Simulation summary

## BiLi₂RbCl₆ (R-3)
BLYP+D3(BJ) results
mean electron effective mass: 1.08 electron masses

## In2AlGa3As4Sb2 (P1)
optB88-vdW results
remark: doubtful: it includes the strain energy of another functional's geometry
formation energy: -0.25 eV per atom

## MgCs₂I₄ (I4/mmm)
DFT (PBEsol) results
remark: doubtful: two programs disagree under PBEsol
hole mass (harmonic mean over directions): 1.111 m_e

## Cu₂AgI₄ (I-4)
r2SCAN+SOC results
density of states within about 0.4 eV of the Fermi level: 0.681 states/eV per atom

## Co23B6 (Fm-3m)
PET-OMat-S (machine-learned potential) results
formation energy: -0.15 eV per atom

## NaCaP (F-43m)
r2SCAN+D3(BJ) results
remark: doubtful
hole mass (harmonic mean over directions): 3.323 m_e

## ReWSeS₃, two-dimensional structure
TASK results
density of states within about 0.4 eV of the Fermi level: 0.384 states/eV per atom

## NiRb₂Br₅ (I4mm), (100) surface plane, 7.4 Å thick layer
hybrid DFT (HSE06) results
electron affinity: 5.77 eV